| Compound | Symmetry | Case | Theory | Remark | Result |
|---|---|---|---|---|---|
| Zn2GaNO2 | Cmc21 | Pb substituting for Ga, 1 in 6 | r²SCAN+rVV10 | doubtful | total magnetic moment per cell 0.926 Bohr magnetons |
| elemental silicon | - | substitutional Ir, site fraction 1/54 | r2SCAN | doubtful: the moment doesn't fit the electron count, so bands are partly filled on this k-mesh | total magnetic moment per cell 0.750 Bohr magnetons; max. atomic spin moment m_s 0.128 Bohr magnetons |
| Sc7NiBr12 | R-3, #148 | neutral Sc vacancy (next to 5 Br and 1 Ni), supercell of 40 atoms | PBEsol0 | - | total magnetic moment per cell 1 Bohr magnetons; max. atomic spin moment m_s 0.672 Bohr magnetons |
| Y3MnAlS7 | P63, #173 | Bi dopant on a S site (site 3 of 3), site fraction 1/14 | LDA | not the ground state; doubtful: the moment doesn't fit the electron count, so bands are partly filled on this k-mesh | total magnetic moment per cell 8.755 Bohr magnetons; max. atomic spin moment m_s 4.002 Bohr magnetons |
| Ag2WSe4 | - | vanadium dopant on a W site in a sheet, site fraction 1/4 | HSE06 | doubtful | total magnetic moment per cell 1 Bohr magnetons |
| silicon dioxide | P212121, #19 | Zn dopant on a Si site (site 2 of 2), site fraction 1/8 | PBEsol+U | - | total magnetic moment per cell 2 Bohr magnetons; max. atomic spin moment m_s 0.349 Bohr magnetons |
| lanthanum(III) oxide | R-3, #148 | Sr dopant on a La site (site 2 of 3), site fraction 1/12 | r2SCAN | - | total magnetic moment per cell 1 Bohr magnetons; max. atomic spin moment m_s 0.128 Bohr magnetons |
| elpasolite-type K2LiFeF6 | Fm-3m, #225 | neutral Fe vacancy, supercell of 40 atoms | PBEsol | - | total magnetic moment per cell 12 Bohr magnetons; max. atomic spin moment m_s 3.134 Bohr magnetons |
| w-boron nitride | - | Cr dopant on a B site, site fraction 1/24 | LDA | - | total magnetic moment per cell 3 Bohr magnetons; max. atomic spin moment m_s 2.427 Bohr magnetons |
| Cd2Zn2S3Se | R3m | Sb substituting for Cd (site 1 of 2), 1 in 8 | HISS | - | total magnetic moment per cell 1 Bohr magnetons; max. atomic spin moment m_s 0.316 Bohr magnetons |
| GeBi2Te4 | R-3m, #166 | Mo dopant on a Ge site, site fraction 1/4 | rVV10 | doubtful: the moment doesn't fit the electron count, so bands are partly filled on this k-mesh | total magnetic moment per cell 3.646 Bohr magnetons; max. atomic spin moment m_s 2.450 Bohr magnetons |
| HfVBr6 | P-31m, #162 | neutral native Hf interstitial, supercell of 24 atoms | rev-vdW-DF2 | - | total magnetic moment per cell 8.939 Bohr magnetons; max. atomic spin moment m_s 2.338 Bohr magnetons |
| VSe2 | - | I substituting for Se in a sheet, 1 in 24 | r2SCAN | - | total magnetic moment per cell 13 Bohr magnetons; max. atomic spin moment m_s 1.359 Bohr magnetons |
| BiAlO3 | P4mm, #99 | Hg dopant on an Al site, site fraction 1/8 | GAM | doubtful: the moment doesn't fit the electron count, so bands are partly filled on this k-mesh | total magnetic moment per cell 0.601 Bohr magnetons; max. atomic spin moment m_s 0.055 Bohr magnetons |
| chalcostibite CuSbS2 | Pnma | V substituting for Cu, 1 in 8 | r²SCAN+rVV10 | - | total magnetic moment per cell 2.074 Bohr magnetons; max. atomic spin moment m_s 1.976 Bohr magnetons |
| β-magnesium molybdate | - | P dopant on a Mg site (site 2 of 2), site fraction 1/4 | r²SCAN+rVV10 | - | total magnetic moment per cell 1 Bohr magnetons; max. atomic spin moment m_s 0.220 Bohr magnetons |